Simulation summary

[r²SCAN] V2GaN (P63/mmc): theoretical density = 6.686 g/cc, average distance from each atom to its closest neighbor = 2.163 angstrom, cell parameter a = 2.892 angstrom, lattice parameter c = 12.73 angstrom, avg. NN distance at the V site (3 neighbors) = 1.990 angstrom [lab value: c = 12.93 Å (Cr2AlC type)]
[r²SCAN] TlInSe2O6F2 (Pm): theoretical density = 5.426 g/cc, average distance from each atom to its closest neighbor = 1.856 angstrom, cell parameter a = 4.342 angstrom, cell parameter along the b axis = 6.887 angstrom, lattice parameter c = 6.313 angstrom, β (conventional cell) = 97.85 °
[r²SCAN] BaSrB2Se5 (P1): theoretical density = 3.868 g/cc, average distance from each atom to its closest neighbor = 2.212 angstrom, cell parameter a = 5.855 angstrom, cell parameter along the b axis = 6.542 angstrom, lattice parameter c = 8.452 angstrom, average distance from the Se site to its first coordination shell = 1.956 angstrom
[HSE06] HfPtO4 (I41md): theoretical density = 10.35 g/cc, average distance from each atom to its closest neighbor = 2.001 angstrom, cell parameter a = 6.660 angstrom, lattice parameter c = 6.329 angstrom, avg. NN distance at the Hf site (6 neighbors) = 2.067 angstrom
[r²SCAN] ZnLa2N2 (I4/mmm): theoretical density = 6.819 g/cc, average distance from each atom to its closest neighbor = 2.174 angstrom, mean separation ⟨d⟩ between zinc and its 2 closest neighbors = 2.000 angstrom
[r²SCAN] SrCa2Se3 (P-3m1): theoretical density = 4.035 g/cc, average distance from each atom to its closest neighbor = 3.010 angstrom, cell parameter a = 4.281 angstrom, lattice parameter c = 10.49 angstrom, avg. NN distance at the Se site (6 neighbors) = 3.029 angstrom
[r²SCAN] CuSc2CrO6 (C2/m): theoretical density = 4.624 g/cc, average distance from each atom to its closest neighbor = 1.914 angstrom, cell parameter a = 9.758 angstrom, cell parameter along the b axis = 5.224 angstrom, mean separation ⟨d⟩ between scandium and its 5 closest neighbors = 2.085 angstrom
[r²SCAN] W2CoCu (Pmm2): theoretical density = 15.37 g/cc, average distance from each atom to its closest neighbor = 2.601 angstrom, cell parameter a = 2.651 angstrom, cell parameter along the b axis = 4.295 angstrom, lattice parameter c = 4.650 angstrom, avg. NN distance at the Cu site (12 neighbors) = 2.646 angstrom
[r²SCAN] Ge (P43212): theoretical density = 5.770 g/cc, average distance from each atom to its closest neighbor = 2.484 angstrom, cell parameter a = 5.946 angstrom, lattice parameter c = 7.095 angstrom, shortest interatomic distance involving Ge = 2.484 angstrom [lab value: density 5.88 g/cm³ (γ, tP12, metastable, decompressed from high pressure), a = 5.93, c = 6.98 Å (γ, tP12, metastable, decompressed from β-Ge)]
[r²SCAN] cubic BAs (F-43m), uniaxially strained by +1% along [001]: theoretical density = 5.160 g/cc, average distance from each atom to its closest neighbor = 2.077 angstrom, shortest bond length from B to its first coordination sphere = 2.077 angstrom, maximum distance from B to its first-shell neighbors = 2.077 angstrom, mean strain normal to the load axis = -0.183 % [lab value: unstrained BAs (F-43m): density 5.22 g/cm³]
[r²SCAN] Au4Ga3 (I4/mmm): theoretical density = 13.62 g/cc, average distance from each atom to its closest neighbor = 2.596 angstrom, cell parameter a = 3.607 angstrom, lattice parameter c = 18.68 angstrom, avg. NN distance at the Ga site (10 neighbors) = 2.832 angstrom
[HSE06] NaZnCl3 (R-3): theoretical density = 2.867 g/cc, average distance from each atom to its closest neighbor = 2.504 angstrom, cell parameter a = 6.475 angstrom, lattice parameter c = 18.64 angstrom, avg. NN distance at the Zn site (6 neighbors) = 2.485 angstrom
[r²SCAN] Na2MgSnTe4 (P2/m): theoretical density = 4.878 g/cc, average distance from each atom to its closest neighbor = 3.012 angstrom, cell parameter a = 7.390 angstrom, cell parameter along the b axis = 4.249 angstrom, lattice parameter c = 7.953 angstrom, β (conventional cell) = 107.5 °
[r²SCAN] BeZn2PbTe4 (P-42m): theoretical density = 5.696 g/cc, average distance from each atom to its closest neighbor = 2.627 angstrom, cell parameter a = 6.407 angstrom, lattice parameter c = 6.088 angstrom, avg. NN distance at the Pb site (4 neighbors) = 3.033 angstrom
[r²SCAN] Ca3PI3 (Pmm2): theoretical density = 3.149 g/cc, average distance from each atom to its closest neighbor = 2.952 angstrom, cell parameter a = 5.007 angstrom, cell parameter along the b axis = 6.136 angstrom, lattice parameter c = 9.131 angstrom, average distance from the Ca site to its first coordination shell = 2.852 angstrom
[r²SCAN] TiNbC2 (Pmm2): theoretical density = 6.090 g/cc, average distance from each atom to its closest neighbor = 2.239 angstrom, cell parameter a = 2.793 angstrom, cell parameter along the b axis = 3.047 angstrom, lattice parameter c = 5.280 angstrom, avg. NN distance at the Ti site (6 neighbors) = 2.249 angstrom